Q: What does r²SCAN+rVV10 give for the reaction Si-O + HCl → Si-Cl + H-O of one molecule with one Si-O bond in BPSG dielectric containing three boron and two phosphorus atoms per 14 silicon atoms (represented by Si$_{28}$B$_{6}$P$_{4}$O$_{75}$) (at one 1.6 Å bond picked for a low product, with the attacked Si bonded to 4 O, and the leaving O to 1 B and 1 Si at an angle of 140° to the bond) (remark: this method missed its lab check on reaction energies; the glass is a bond-switching model)?
A: The Gibbs free energy of reaction at 25 °C with each gas at 1 bar is 0.30 eV, the Gibbs free energy of reaction at 400 °C with each gas at 1 bar is 0.89 eV and the Gibbs free energy of reaction at 900 °C with each gas at 1 bar is 1.66 eV.

Task: estimate the r²SCAN+rVV10 result for the reaction La-O + HCl → La-Cl + H-O of one molecule with one La-O bond in amorphous LaAlO3 (at one 2.5 Å bond picked for a low transition state, with the attacked La bonded to 6 O, and the leaving O to 1 Al and 3 La at angles of 91°, 111° and 141° to the bond) (remark: this method missed its lab check on reaction energies; a learned potential made the glass; other bonds change too; the search is unsure in glasses with a metal; the molecule falls apart with no barrier).
Answer: Gibbs free energy of reaction at 25 °C with each gas at 1 bar -0.50 eV, Gibbs free energy of reaction at 400 °C with each gas at 1 bar 0.11 eV and Gibbs free energy of reaction at 900 °C with each gas at 1 bar 0.89 eV